Task: estimate the r²SCAN result for ordered Ge$_{0.125}$Si$_{0.875}$O$_{2}$ [P3$_{1}$21].
Answer: hull distance 13 meV/atom, cohesive energy 6.28 eV atom⁻¹ and density ρ 2.86 g cm⁻³

Task: estimate the HSE06 result for C$_{9}$H$_{4}$FeN$_{2}$O$_{4}$(001) [P2$_{1}$/c] (H (out of CH$_{2}$) termination above N (out of CN), C (out of CH), H (out of CH), C (out of CN), N, CH (out of CH$_{2}$) and C, from the bulk band edges).
Answer: electron affinity χ 3.23 eV

Task: estimate the r2SCAN with HSE06 band edges result for Fe incorporated on the Sc sublattice (FeSc) in Nb$_{3}$Sc$_{11}$O$_{24}$ [P1] (crystallographic site 1a located at 0.53, 0.28, 0.18) (remark: further charges may be stable).
Answer: (0/-1) thermodynamic transition level above the valence band edge 3.53 eV, (0/-1) thermodynamic transition level below the conduction band edge 1.27 eV, (-1/-2) thermodynamic transition level above the valence band edge 4.20 eV and (-1/-2) thermodynamic transition level below the conduction band edge 0.60 eV

Task: estimate the r²SCAN result for ZrSr$_{6}$O$_{8}$(210) [Fm$\bar{3}$m] (O termination above 2 Sr (out of Sr$_{2}$ZrO$_{2}$) and O, from the bulk band edges).
Answer: electron affinity χ -0.17 eV

Q: What does r²SCAN give for Sc$_{3}$Se$_{2}$S$_{2}$(001) [C2/m] (Se termination above Sc)?
A: The work function Φ is 4.28 eV.

Task: estimate the r²SCAN result for yttrium carbodiimide(110) [C2/m] (CN$_{2}$ termination above Y, from the bulk band edges).
Answer: IP 5.92 eV

Task: estimate the DD-RSH-CAM result for P on Si's site in CaAlSiO4F [C2/c].
Answer: (+1/-1) thermodynamic transition level above the valence band edge 8.03 eV and (+1/-1) thermodynamic transition level below the conduction band edge 1.59 eV

Task: estimate the r²SCAN result for the (0001) surface of CaMg2As2 [P-3m1] (ending in Mg over As, from the bulk band edges).
Answer: IP 3.77 eV

Task: estimate the r²SCAN result for electron self-trapping in HgCu$_{2}$SiSe$_{3}$S [Cm] (remark: no self-trapped carrier was found).
Answer: polaron binding energy 0.00 eV

Q: What does HSE06 give for BeGeSb$_{2}$(101) [I$\bar{4}$2d] (half a layer of Sb termination above Be, from the bulk band edges)?
A: The IP is 4.43 eV.

Task: estimate the HSE06 result for Hf incorporated on the Al sublattice adjacent to interstitial H (Hf$_\text{Al}$–H$_\text{i}$) in corundum (aluminium oxide).
Answer: metastable (+2/+1) thermodynamic transition level above the valence band edge 5.40 eV, metastable (+2/+1) thermodynamic transition level below the conduction band edge 2.70 eV, metastable (+1/0) thermodynamic transition level above the valence band edge 3.16 eV and metastable (+1/0) thermodynamic transition level below the conduction band edge 4.95 eV

Task: estimate the r2SCAN+U result for CaTi2O4 [Cmcm].
Answer: hull distance 0.0 meV/atom and density ρ 4.28 g cm⁻³

Task: estimate the HSE06 result for B incorporated on the Si sublattice adjacent to B incorporated on the Si sublattice (BSi–BSi) in zircon-type hafnium orthosilicate (remark: the host may rearrange around B_Si–B_Si(+1); a lower state of B_Si–B_Si(+1) may be missing).
Answer: E$_{bind}$ (positive means attraction) for E$_{F}$ at the VBM 1.12 eV

Task: estimate the r2SCAN with HSE06 band edges result for Cl incorporated on the S sublattice (ClS) in La$_{2}$SrS$_{2}$F$_{4}$ [I4/mmm] (remark: further charges may be stable).
Answer: (+1/0) thermodynamic transition level above the valence band edge 2.70 eV and (+1/0) thermodynamic transition level below the conduction band edge 0.04 eV

Task: estimate the r2SCAN+rVV10 with HSE06 band edges result for N incorporated on the Te sublattice (NTe) in ordered CdTe$_{0.75}$Se$_{0.25}$ [Pmm2] (2g (0, 0.26, 0.76), in the defect's most favourable growth limit).
Answer: E$_{form}$ at the VBM (q = +1) 4.28 eV, E$_{form}$ at the VBM (q = 0) 3.51 eV and E$_{form}$ at the VBM (q = -1) 3.55 eV

Q: What does r2SCAN+U+rVV10 give for MnCo$_{2}$O$_{6}$ [P$\bar{1}$]?
A: The layer thickness between outermost atomic planes is 1.91 angstrom, the strain ε of the layer when freed from the bulk is -0.2 %, the layer-to-layer distance in the crystal is 4.39 angstrom and the closest atomic contact between neighboring layers is 2.97 angstrom.

Task: estimate the r²SCAN result for Ti$_{5}$Pb$_{5}$O$_{14}$ [P1].
Answer: formation energy per atom -2.43 eV atom⁻¹

Task: estimate the DD-RSH-CAM result for O incorporated on the N sublattice (ON) in BeCN$_{2}$ [I$\bar{4}$m2].
Answer: (+1/-1) thermodynamic transition level above the valence band edge 3.02 eV, (+1/-1) thermodynamic transition level below the conduction band edge 3.44 eV, (-1/-2) thermodynamic transition level above the valence band edge 5.43 eV, (-1/-2) thermodynamic transition level below the conduction band edge 1.03 eV, (-2/-3) thermodynamic transition level above the valence band edge 5.78 eV and (-2/-3) thermodynamic transition level below the conduction band edge 0.69 eV

Task: estimate the r²SCAN result for the (110) surface of SnO2 [Pbcn] (ending in O over Sn, O and O).
Answer: calculated surface band gap 1.14 eV

Q: What does r2SCAN with HSE06 band edges give for Cr incorporated on the Te sublattice (CrTe) in SrGeTeO$_{6}$ [P312] (remark: further charges may be stable)?
A: The PL band width W(300 K) for hole capture by the -1 state is 0.60 eV.

Q: What does r²SCAN give for In$_{6}$PtSr [P4/mmm]?
A: The bandgap calculated with spin–orbit coupling (SOC) is 0.00 eV.

Q: What does r²SCAN give for lanthanum copper oxyselenide(001) [P4/nmm] (half a layer of Cu termination above Se)?
A: The onset of empty surface states below the bulk CB edge is 0.18 eV and the isotropic surface stress f (tensile positive) is -0.9 N/m.

Task: estimate the r2SCAN with HSE06 band edges result for F incorporated on the O sublattice (FO) in ZrCa$_{2}$O$_{4}$ [Pbam] (4h position, fractional coordinates 0.14, 0.81, 0.5, optimal growth conditions for forming this defect) (remark: further charges may be stable).
Answer: formation energy with the Fermi level at midgap -1.03 eV

Q: What does HSE06 give for the (100) surface of Cd3TeS2 [Fdd2] (ending in Cd over CdTeS2, from the bulk band edges)?
A: The IP is 6.15 eV.